DFT results

Within PBEsol+D3(BJ), rhombohedral ordered Zn0.5Cd0.5PO3 [No. 146] (remark: doubtful: it includes the strain energy of another functional's geometry) is found to have an enthalpy of mixing ΔH_mix from the R3 end members CdPO3 and ZnPO3 of 13.42 meV per atom.